DFT results

Crystal	Symmetry	Case	Theory	Remark	Result
interstitial H near the interface of nitrided SiO2 on 4H-SiC(11-20)	-	3.8 Å into the amorphous SiO2 from interface 2, bonded to 1 N at charge +1, bonded to 1 Si at charge -1, Fermi level at the VBM of 4H-SiC, against H2 molecules	HSE06 hybrid DFT	one site in one model; its depth differs with its charge; not checked against measurements	formation energy of the +1 charge state -1.62 eV
CHCHC on Mo(321)	-	-	r²SCAN+rVV10//rev-vdW-DF2	the same calculation in rev-vdW-DF2 missed its lab check	reaction energy of formation from gaseous CH₄ and gaseous H₂ 2.13 eV
F on O's site in amorphous In-Ga-Zn oxide (In:Ga:Zn = 1:1:4)	-	at an O site originally bonded to Zn at 1.97 Å, Zn at 1.97 Å, In at 2.08 Å, In at 2.48 Å, Fermi level at the conduction band minimum, against ½F2 and ½O2	HISS	a learned potential made the glass; not checked against measurements; one site in one model	energy required to form the defect in charge state +1 -0.90 eV; energy required to form the defect in charge state -1 0.25 eV
CHCHC adsorbed on the ScSi (010) face terminated by scandium and silicon (c axis shortest, b axis longest)	-	-	r²SCAN+rVV10//rev-vdW-DF2	the same calculation in rev-vdW-DF2 missed its lab check	reaction energy of formation from gaseous CH₄ and gaseous H₂ 3.84 eV
Mo(NH2) adsorbed on Mo/N-terminated β-Mo2N(001)	-	-	rev-vdW-DF2	this method missed its lab check	formation energy referenced to solid Mo and gas-phase NH₃ and H₂ 0.53 eV
CH₃C(C)CHCCH₂ on Ru(0001)	-	-	optB88-vdW//rev-vdW-DF2	the same calculation in rev-vdW-DF2 missed its lab check	reaction energy of formation from gaseous CH₄ and gaseous H₂ 4.53 eV
Ti(CH3CH(CH3)O)(CH3C(CH3)O) adsorbed on Al-terminated γ-TiAl(110)	-	-	optB88-vdW//rev-vdW-DF2	the same calculation in rev-vdW-DF2 missed its lab check	formation energy referenced to solid Ti and gas-phase CH₄, H₂O and H₂ 0.93 eV
SiICH₂CHCH₂/CoSi(100) with mixed Co/Si termination	-	-	rev-vdW-DF2	this method missed its lab check	formation energy (gas-phase reference states: CH₄, SiH₄, HI, H₂) -0.42 eV
SiH3SiH2 adsorbed on Si-terminated tetragonal MoSi2(112) precovered with 4.0 N(CH3)2 per nm²	-	periodic surface cell of 1.24 square nanometres	RPBE//rev-vdW-DF2	the same calculation in rev-vdW-DF2 missed its lab check on clean surfaces	reaction energy of formation from gaseous SiH₄ and gaseous H₂ 0.80 eV; change in adsorbate binding energy from the clean surface (positive = weakened, negative = strengthened) 1.17 eV
one added water molecule (whole or as two hydroxyls) in amorphous Ga-Zn oxide (Ga:Zn = 1:5)	-	at a site beside a void where it rests at charge 0 as two hydroxyls, with O bonded to Ga at 1.89 Å, Zn at 1.98 Å, and O bonded to Zn at 1.95 Å, Zn at 2.02 Å, Zn at 2.11 Å, Fermi level at the conduction band minimum, against water vapour	r2SCAN meta-GGA	a learned potential made the glass; not checked against measurements, and a related check on crystals missed; without dispersion; one site in one model	energy required to form the defect in charge state 0 -1.97 eV
interstitial O in amorphous In-Ga oxide (In:Ga = 2:1)	-	mean over sites, Fermi level at the conduction band minimum, against ½O2	HSE06 hybrid DFT	a learned potential made the glass; not checked against measurements, and a related check on crystals missed	energy required to form the defect in charge state 0 1.00 eV; energy required to form the defect in charge state -2 -0.53 eV
SiH on W(110)	-	-	r²SCAN+rVV10//rev-vdW-DF2	the same calculation in rev-vdW-DF2 missed its lab check	reaction energy of formation from gaseous SiH₄ and gaseous H₂ -1.90 eV
self-trapped holes (a peroxide at charge +2) in amorphous InGaZnO4	-	on atoms within a few Å of an O site at the top of the valence band, originally bonded to Zn at 1.91 Å, In at 2.04 Å, In at 2.10 Å, Fermi level at the conduction band minimum, against the perfect film	DD-PBE0	a learned potential made the glass; not checked against measurements, and a related check on crystals missed; a single hole may be bound too weakly; one site in one model	energy required to form the defect in charge state +1 2.27 eV
intact O₂ molecule in the interstitial space of amorphous In–Ga–Zn oxide (In/Ga/Zn = 2/1/3)	-	site: beside a void, species at charge 0: triplet O₂, metal bonds: none for one O and Zn at 2.19 Å for the other, Fermi level: CBM, reference: O₂ gas	HISS	a learned potential made the glass; not checked against measurements, and a related check on crystals missed; without dispersion; one site in one model	energy required to form the defect in charge state 0 1.33 eV; energy required to form the defect in charge state -1 -0.07 eV; energy required to form the defect in charge state -2 -1.01 eV
interstitial hydrogen near the interface between amorphous HfO₂ and the underlying amorphous In₃GaZn₂O₈	-	within amorphous In₃GaZn₂O₈, 7.0 Å off interface 2, attached to 1 O in charge state q = +1, to 2 In in charge state q = -1, electron chemical potential at the VBM of a-In₃GaZn₂O₈, H₂ molecules as reference	r2SCAN meta-GGA	one site in one model; not checked against measurements	formation energy of the +1 charge state -2.02 eV
interstitial O in amorphous In-Ga oxide (In:Ga = 1:2)	-	at a site where it rests at charge 0 as a peroxide ion, with O bonded to Ga at 1.95 Å, In at 2.20 Å, and O bonded to Ga at 2.02 Å, In at 2.17 Å, Fermi level at the conduction band minimum, against ½O2	HSE06 (relaxed in HSE06)	a learned potential made the glass; not checked against measurements, and a related check on crystals missed; one site in one model	energy required to form the defect in charge state 0 0.31 eV; energy required to form the defect in charge state -1 -0.43 eV; energy required to form the defect in charge state -2 -1.81 eV
interstitial O in amorphous In-Ga-Zn oxide (In:Ga:Zn = 1:1:2)	-	at a site where it rests at charge 0 as a peroxide ion, with O bonded to Zn at 2.01 Å, In at 2.17 Å, and O bonded to Zn at 1.97 Å, In at 2.29 Å, Fermi level at the conduction band minimum, against ½O2	r2SCAN meta-GGA	a learned potential made the glass; not checked against measurements, and a related check on crystals missed; a single hole may be bound too weakly; one site in one model; includes a lasting rearrangement of the glass	energy required to form the defect in charge state -1 -0.30 eV
cyclo-C(CH₃)CH₂CH₂CH₂CH₂_ads at the Rh(111) surface	-	-	rev-vdW-DF2	this method missed its lab check; some starts fell apart, so it may be short-lived	reaction energy of formation from gaseous CH₄ and gaseous H₂ 3.83 eV
N_O defect in a-In-Zn-O (In/Zn = 5/1)	-	O site with Zn–O = 1.90 Å and In–O = 2.09, 2.22 Å before defect formation, E_F = E_CBM, chemical potentials from ½N₂ and ½O₂	r2SCAN meta-GGA	a learned potential made the glass; not checked against measurements, and a related check on crystals missed; a single hole may be bound too weakly; one site in one model	energy required to form the defect in charge state 0 4.43 eV
interstitial Cl in amorphous In-Ga-Zn oxide (In:Ga:Zn = 3:2:1)	-	at a site where it rests at charge -1 as a chloride ion, with Cl bonded to In at 2.59 Å, In at 2.86 Å, Fermi level at the conduction band minimum, against ½Cl2	r2SCAN meta-GGA	a learned potential made the glass; not checked against measurements; one site in one model; includes a lasting rearrangement of the glass	energy required to form the defect in charge state -1 -0.29 eV
Zn-precovered Ir(111) (15.5 Zn per nm²) with adsorbed CH₃CO	-	periodic surface cell of 1.03 square nanometres	RPBE//rev-vdW-DF2	the same calculation in rev-vdW-DF2 missed its lab check on clean surfaces	formation energy relative to CH₄(g), H₂O(g) and H₂(g) 3.64 eV; change in adsorbate binding energy from the clean surface (positive = weakened, negative = strengthened) 1.42 eV
Ta(C₂H₅)Cl₄ adsorbed on the Al-terminated Al₃Ta(110) surface	-	-	optB88-vdW//rev-vdW-DF2	the same calculation in rev-vdW-DF2 missed its lab check	formation energy referenced to solid Ta and gas-phase CH₄, HCl and H₂ -4.07 eV
atomic H adsorbed on Ni-terminated δ-Ni2Si(100) (axes b < a < c) precovered with 1.9 (EtCp) per nm²	-	periodic surface cell of 1.57 square nanometres	RPBE//rev-vdW-DF2	the same calculation in rev-vdW-DF2 missed its lab check on clean surfaces	formation energy with H₂(g) as the reference state 0.07 eV
SiN(CH₃)₂ adsorbed on Si-terminated TiSi₂(111) (Strukturbericht C54)	-	-	r²SCAN+rVV10//rev-vdW-DF2	the same calculation in rev-vdW-DF2 missed its lab check	formation energy (gas-phase reference states: CH₄, NH₃, SiH₄, H₂) 1.50 eV
CH2OH adsorbed on Si-terminated MnP-type RhSi(011) (axes b < a < c)	-	-	optB88-vdW//rev-vdW-DF2	the same calculation in rev-vdW-DF2 missed its lab check	formation energy relative to CH₄(g), H₂O(g) and H₂(g) 0.81 eV
CH2NC(CH3)NCH adsorbed on Al/Co-terminated CoAl(110)	-	-	rev-vdW-DF2	this method missed its lab check	formation energy relative to CH₄(g), NH₃(g) and H₂(g) 4.03 eV
CH₃C(CH₂)CH₂/Al₃Sc(111) with mixed Al/Sc termination	-	-	RPBE//rev-vdW-DF2	the same calculation in rev-vdW-DF2 missed its lab check	reaction energy of formation from gaseous CH₄ and gaseous H₂ 4.20 eV
CH₃CCHCCH₃/RhAl(110) with mixed Al/Rh termination	-	-	optB88-vdW//rev-vdW-DF2	the same calculation in rev-vdW-DF2 missed its lab check	reaction energy of formation from gaseous CH₄ and gaseous H₂ 4.70 eV
CH₂OH adsorbed on the Si-terminated Mo₅Si₃(110) surface	-	-	r²SCAN+rVV10//rev-vdW-DF2	the same calculation in rev-vdW-DF2 missed its lab check	formation energy relative to CH₄(g), H₂O(g) and H₂(g) 0.95 eV
iPr-amd adsorbed on Al-terminated θ-CuAl2(001)	-	iPr-amd: N,N'-diisopropylacetamidinate	optB88-vdW//rev-vdW-DF2	the same calculation in rev-vdW-DF2 missed its lab check	formation energy relative to CH₄(g), NH₃(g) and H₂(g) 4.51 eV
TiAl₃	I4/mmm	neutral aluminum monovacancy	r2SCAN meta-GGA	not checked against measurements	formation energy referenced to bulk Al 2.54 eV
O_i in amorphous Ga₂O₃	-	site that forms a peroxide in charge state 0, with O–Ga bond lengths of 1.95 and 1.97 Å for one O and 1.91 and 2.03 Å for the other, E_F at the CBM, referenced to ½O₂	HSE06 (relaxed in HSE06)	a learned potential made the glass; not checked against measurements, and a related check on crystals missed; one site in one model	energy required to form the defect in charge state 0 1.01 eV; energy required to form the defect in charge state -1 -0.34 eV; energy required to form the defect in charge state -2 -2.23 eV